At the r2SCAN+rVV10 level, Fm-3m Co2FeGa(110) deposited on Cmc21 HfGeTe4(010) shows a shortest interatomic distance across the interface of 2.49 Å and an interface dipole of -0.0345 eV.
According to r2SCAN+rVV10, Im-3m K(100) deposited on R-3m KYS2(10-14) has a shortest interatomic distance across the interface of 3.18 Å and an interface dipole of -0.149 eV.
At the r2SCAN+rVV10 level, P4/nmm Bi2OS2(001) deposited on Fd-3m Si(100) shows a shortest interatomic distance across the interface of 2.12 Å and an interface dipole of -0.869 eV.
According to r2SCAN+rVV10, Pm-3m VTc(100) deposited on P42/mcm AgTaF6(001) has a shortest interatomic distance across the interface of 1.96 Å and an interface dipole of -0.134 eV.